Simulation summary

r2SCAN ΔSCF on r2SCAN+rVV10 geometries gives a surface Al atom (bonded to 3 O, and to Cl of the adsorbate; 0.4 Å above the adsorbate-free surface's top heavy atom; one of 3 alike) beside intact adsorbed ZrCl4 on bare α-Al2O3(0001) (coverage 0.73 per nm²) (remark: its lab check passed, but had no case like this; its calibration, in a metal, may not carry over) an Al 2p3/2 core-electron binding energy (CEBE) from the adsorbate-free substrate's vacuum level on a scale anchored to one measured line of 79.10 eV.